DFT results

1. Fr2ZrW3O12 (C2), Pm on the Zr site, at the allowed chemical potentials that minimize its formation energy: r2SCAN with HSE06 band edges midgap formation energy 1.35 eV